Simulation summary

1. DyNiSb2 (space group P4/nmm, no. 129): r2SCAN (remark: has imaginary modes) minimum phonon frequency (negative if imaginary) -42 1/cm, ω_max 210 1/cm
2. InTe-I: r2SCAN+rVV10 (remark: has imaginary modes) minimum phonon frequency (negative if imaginary) -31 1/cm
3. SrYGa3O7 (space group Cmm2, no. 35): r2SCAN (remark: has imaginary modes) minimum phonon frequency (negative if imaginary) -69 1/cm, ω_max 831 1/cm, frequency of the highest longitudinal optical (LO) mode at the Γ point 831 1/cm
4. RbPaF6 (space group Cmme): r2SCAN+rVV10 (remark: has imaginary modes) minimum phonon frequency (negative if imaginary) -88 1/cm, ω_max 580 1/cm, frequency of the highest longitudinal optical (LO) mode at the Γ point 580 1/cm
5. Cs2NaUCl6 (space group Fm-3m, no. 225): r2SCAN+U (remark: has imaginary modes) minimum phonon frequency (negative if imaginary) -27 1/cm, ω_max 284 1/cm
6. TiO(SO4) (space group Pnma): r2SCAN (remark: has imaginary modes) minimum phonon frequency (negative if imaginary) -87 1/cm, ω_max 1284 1/cm, frequency of the highest longitudinal optical (LO) mode at the Γ point 1283 1/cm
7. CaFeF6 (space group P-1, no. 2): r2SCAN+U (remark: has imaginary modes) minimum phonon frequency (negative if imaginary) -45 1/cm, ω_max 723 1/cm, frequency of the highest longitudinal optical (LO) mode at the Γ point 723 1/cm
8. Ca2MnO3(PO4) (space group Cm, no. 8): r2SCAN+U (remark: has imaginary modes) minimum phonon frequency (negative if imaginary) -47 1/cm, ω_max 1117 1/cm, frequency of the highest longitudinal optical (LO) mode at the Γ point 1111 1/cm